First-principles data

Crystal & Space group & System & Theory & Result \\
\hline
IrCo7 & R-3m & - & SevenNet-0 (machine-learned potential) & elastic constant C44 57.32 GPa; Poisson's ratio (Hill average) 0.358; longitudinal speed of sound in a polycrystal 5.496 km/s; transverse speed of sound in a polycrystal 2.583 km/s; elastic Debye temperature 382.3 K \\
(11-20) Nb$_{4}$AgSnC$_{2}$ surface & P-6m2, no. 187 & 7.9 Å slab & DFT (PBEsol) & surface energy 2.3 J/m2 \\